* a-InGaZnO4 (low density, 5.53 g/cc), Ga atom (bonded to 4 O; 3.98 Å from the defect) at an O vacancy holding one H (charge +1; as H on metal; the missing O was bonded to 1 In, 1 Ga and 1 Zn; nearest metals Zn at 1.9 Å, In at 2.1 Å, Ga at 2.7 Å, Zn at 3.4 Å and Zn at 3.4 Å): HSE06 on r2SCAN geometries (remark: such values missed their lab check; a learned potential made the glass; includes a lasting rearrangement of the glass) NQCC C_Q for Ga-71 17.8 MHz